DFT results

reaction Al(CH2CHCH2)(N(CH3)2)2* → Al(N(CH3)2)2* + CH2CHCH2* on Al/Rh-terminated RhAl(110) by harmonic transition-state theory on rev-vdW-DF2 (remark: this method missed its lab check on barriers) → log10 of the rate constant of the forward reaction in s⁻¹ at 200 °C 6.2, log10 of the rate constant of the forward reaction in s⁻¹ at 300 °C 7.5, log10 of the rate constant of the forward reaction in s⁻¹ at 400 °C 8.4, log10 of the reverse rate constant in s⁻¹ at 300 °C, per site at unit coverages 3.2, log10 γ at 300 °C, γ = reaction probability per gas-surface collision 0.0
OH-terminated amorphous SiO2 (4.1 OH nm⁻²), surface O atom (bonded to 2 Si, and to Ti of the adsorbate; 0.8 Å below the adsorbate-free surface's top heavy atom) beside intact adsorbed Ti(OMe)4, at a coverage of 0.69/nm² by r2SCAN ΔSCF on r2SCAN+rVV10 geometries (remark: its lab check passed, but had no case like this; one small patch, and a learned potential made the glass; the surface is metastable, as it has a lower form) → O 1s binding energy (referenced to the vacuum level of the adsorbate-free surface, calibrated to one measured line) 537.51 eV, O 1s binding energy shift relative to the substrate peak -0.70 eV, initial-state component of the O 1s binding energy shift with respect to the substrate line -0.15 eV, final-state contribution to the O 1s core-level shift relative to the substrate peak -0.55 eV
β-gallium sesquioxide (C2/m), (C_O–C_O) defect complex, charge -2, at a 3-fold site of O, Ci but nearly C2h symmetry, local vibrational mode: the highest of 3, shared by the defect's C and C by HSE06 at r2SCAN's lattice (remark: its lab check passed, but had no case like this) → harmonic frequency 940 cm-1
Si28B6P4O75 glass (a borophosphosilicate with Si, B and P in the atomic proportions 14:3:2), reaction B-O + HCl → B-Cl + H-O of one molecule with one B-O bond, one site chosen for a low-lying TS, bond length 1.37 Å, attacked B neighbors: 3 O, leaving O neighbors: 1 B + 1 Si, B–O–Si angle: 127° by PBE0-D3(BJ) on r2SCAN+rVV10 geometries (remark: the same calculation in r2SCAN+rVV10 missed its lab check on reaction energies; the glass is a bond-switching model; the attacked bond doesn't fully break) → ΔE_rxn (vs. free molecule + empty glass, negative = favourable) 0.07 eV
BH* + * → B* + H* on Ir(211), with * a surface site by rev-vdW-DF2 (remark: this method missed its lab check; the saddle is mainly another motion than the bond's breaking) → Ea from the adsorbed reactant 0.24 eV
4H-carborundum, Au_Si center, at a hexagonal (h) Si lattice site, total spin moment 1 μB in the -2 charge state and 0 μB in the -3 charge state by DD-r2SCAN (remark: such values missed their lab check) → Franck–Condon relaxation energy in charge state -2 after a vertical transition from charge state -3 0.26 eV, Huang–Rhys S of the final charge state -2 after a vertical transition at the geometry of charge state -3 3.4, effective phonon energy ħΩ in charge state -2, along the -2/-3 configuration coordinate 64 meV, Franck–Condon relaxation energy in charge state -3 after a vertical transition from charge state -2 0.26 eV, Huang–Rhys S of the final charge state -3 after a vertical transition at the geometry of charge state -2 3.4, effective phonon energy ħΩ in charge state -3, along the -2/-3 configuration coordinate 66 meV
anatase (titanium(IV) oxide), N_O center, charge +2, spin 1/2, about Cs symmetry, nucleus: O with 3 Ti at 1.90 to 1.98 Å, 2.69 Å from the atom with the most spin, mean of 2 alike by hybrid DFT (HSE06) (remark: this charge is never the stable one) → smallest-magnitude principal value of the ¹⁷O hyperfine tensor -1.62 MHz, principal component of A(¹⁷O) with the second-largest magnitude -2.15 MHz, largest-magnitude principal value of the ¹⁷O hyperfine tensor -10.4 MHz, A_iso^core(¹⁷O) 2.11 MHz
clean MgO(100), C atom (bonded to 3 H and N; one of 8 alike) of intact adsorbed Ti(NMe2)4, at a coverage of 0.71/nm² by PBEsol ΔSCF on r2SCAN+rVV10 geometries (remark: its lab check passed, but had no case like this) → C 1s binding energy (referenced to the vacuum level of the adsorbate-free surface, calibrated to one measured line) 290.10 eV